First-principles data

Mg4H2O5 in P-3m1, neutral O vacancy (site 2 of 3), 44-atom cell, from the pure elements; PBE+D3(BJ); E_f: 3.94 eV